When La2PbSnO6 (No. 148) is calculated with GGA-PBEsol, the bulk modulus is 93 GPa. When LuIn3 (Pm-3m) is calculated with r²SCAN (remark: doubtful), the mean Fermi velocity is 7.630 10⁵ m/s. When Ti4V2CN (No. 164) is calculated with PET-OMat-S (machine-learned potential), the lowest optical phonon at the zone centre (negative if imaginary) is 45.13 cm⁻¹. We ran SevenNet-0 (machine-learned potential) on Lu3ScS4 (No. 221) and found that its volume is 19.1 Å³ per atom.